First-principles data

Q: What does HSE06 give for ZnSn2HgSe4 (C2/m)?
A: The calculated energy gap is 0.00 eV.

Task: estimate the HSE06 result for Hg4BeSTe4 (Imm2).
Answer: calculated energy gap 0.24 eV

Task: estimate the PBEsol result for SnCu2BeTe4 (I-4) (-2.4% uniaxial strain along [100]).
Answer: calculated energy gap 0.00 eV

Q: What does optB88-vdW give for TaAs (Immm)?
A: The calculated energy gap is 0.00 eV.

Task: estimate the HSE06 result for GaPd2Sc3 (P4/mmm).
Answer: calculated energy gap 0.00 eV

Task: estimate the HISS+SOC result for Mg2Zn2S3Se (Pm).
Answer: calculated energy gap 3.82 eV

Task: estimate the PBEsol result for CoPtGeSi (Pmc21).
Answer: calculated energy gap 0.00 eV

Task: estimate the OFR2 result for TaMoS3Te (P3m1) (-1% biaxial strain in the (0001) plane).
Answer: calculated energy gap 0.00 eV

Q: What does HSE06 give for Al4Fe5Si (P4/mmm) (+1.5% biaxial strain in the (110) plane) (remark: doubtful: the cell isn't fully relaxed)?
A: The calculated energy gap is 0.00 eV.

Q: What does HSE06 give for Zn5SSe3Te (R3m)?
A: The calculated energy gap is 1.36 eV.

Task: estimate the HSE06 result for Sc3Se2S2 (C2/m).
Answer: calculated energy gap 0.00 eV

Q: What does HSEsol give for SnGe (P63mc) (+1% uniaxial strain along [0001], other dimensions held)?
A: The calculated energy gap is 0.00 eV.

Q: What does HSEsol+SOC give for Pb2Y (Cmcm)?
A: The calculated energy gap is 0.00 eV.

Task: estimate the HSE06 result for BiScO3 (Cc).
Answer: calculated energy gap 3.76 eV

Task: estimate the TASK result for rhombohedral perovskite NbKO3 (+4.5% uniaxial strain along [11-20], other dimensions held).
Answer: calculated energy gap 3.28 eV

Task: estimate the HSE06 result for BiScO4 (C2/c).
Answer: calculated energy gap 2.54 eV

Task: estimate the LDA result for AlInRb2S4 (P2/m).
Answer: calculated energy gap 1.56 eV

Task: estimate the HSE06 result for chalcopyrite SnCdP2 (I-42d) (+3% shear strain between [110] and [001]).
Answer: calculated energy gap 1.09 eV
As measured, unstrained SnCdP2 (I-42d) has a band gap of 1.14 eV.

Q: What does PBEsol give for TiGeN2O (Cc)?
A: The calculated energy gap is 2.59 eV.

Q: What does HSE06 give for Sn3GeO8 (R-3)?
A: The calculated energy gap is 2.72 eV.

Q: What does PBEsol+DMFT give for Pt5Rh (Cmmm) (+3% biaxial strain in the (010) plane)?
A: The calculated energy gap is 0.00 eV.

Q: What does DSH+SOC give for Zn4MgSe4Te (Imm2)?
A: The calculated energy gap is 2.45 eV.

Q: What does HSE06 give for Na2SrCdCl6 (Fm-3m)?
A: The calculated energy gap is 4.95 eV.

Task: estimate the HSE06+D3 result for H8N2IBr (P4mm).
Answer: calculated energy gap 4.92 eV